DFT results

| formula | system | theory | remark | energy of the crystal that it was cut from relative to the bulk monoclinic (P21/c) phase [meV per cation] |
|---|---|---|---|---|
| unsupported 4-cation-layer ZrO<sub>2</sub> (110) slab cleaved from the tetragonal P42/nmc phase | planes indexed in a 3.6 Å × 3.6 Å × 5.2 Å cell, no surface passivation, after symmetry-constrained in-plane cell relaxation, using pre-relaxation areas | r2SCAN+rVV10 | not checked against measurements | 60.9 |
| freestanding (001)-oriented HfO<sub>2</sub> thin film 7 cation layers thick, cut from the ferroelectric orthorhombic Pca2_1 phase | polar axis along c, clean surfaces, labeled by the as-cut polarization | PBEsol on r2SCAN+rVV10 geometries | not checked against measurements | 60.0 |